According to HSE06, an N dangling bond (backed by two Si) with S in place of the N near the interface of Si2N2O on Si(001) (0.4 Å into the amorphous Si2N2O from interface 1) (remark: one site in one model; its depth differs with its charge; this method missed its lab check) has an isotropic S-33 hyperfine coupling of the atom with the most spin (charge state +1) of 12.8 MHz.